Simulation summary

| crystal | symmetry | case | theory | remark | WF [eV] |
|---|---|---|---|---|---|
| tetragonal WTa₅(1 1 0) slab | No. 123 | 4.6 Å film | PBEsol | - | 4.70 |
| hexagonal Mn₃N(112̄0) slab | No. 187 | 6.4 Å film | HSE06 | doubtful: the result may owe much to the strain of another method's geometry | 3.59 |